DFT results

Crystal	Symmetry	Case	Method	Remark	Substitution energy E_sub [eV]
Ga2Al4N5As	Cm	O substituting for N (site 2 of 5), 1 in 10	HSE06	doubtful: it includes the strain energy of another functional's geometry	-2.23
BaSc2Pt2	I4/mmm	Mg substituting for Sc, 1 in 10	PET-OMAD-S (machine-learned potential)	-	0.23
yttrium hexaboride	Pm-3m	substitutional N impurity at the B site, 1 in 48	PBEsol	doubtful	1.92
Nb2PdS6	C2/m	substitutional Bi impurity at the S site (site 2 of 3), 1 in 18	r2SCAN+D3(BJ)	-	2.10
SnAuSb	P213	substitutional S impurity at the Sb site, 1 in 8	PET-OMat-S (machine-learned potential)	-	-0.08
D022 titanium trialuminide	-	substitutional As impurity at the Al site (site 1 of 2), 1 in 27	r2SCAN+rVV10	-	-0.27
wadsleyite (Mg2SiO4)	Imma	Pb substituting for Si, 1 in 8	MACE-MPA-0 (machine-learned potential)	-	6.18
rhombohedral perovskite AlBiO3	-	substitutional Ta impurity at the Al site, 1 in 8	r2SCAN+rVV10+SOC	-	2.07
AlAuY	Pnma	substitutional Ga impurity at the Au site, 1 in 8	HSE06	-	0.55
MoAl5	P6322	Ru substituting for Al (site 2 of 3), 1 in 40	PBEsol	-	0.28
Hf2ScYP4	P2/m	substitutional As impurity at the P site (next to 3 Hf, 1 Sc and 2 Y), 1 in 16	r2SCAN+SOC	doubtful: it includes the strain energy of another functional's geometry	0.42
Pd4IrMg5	P4/mmm	substitutional Cu impurity at the Ir site, 1 in 4	HSE06	-	0.45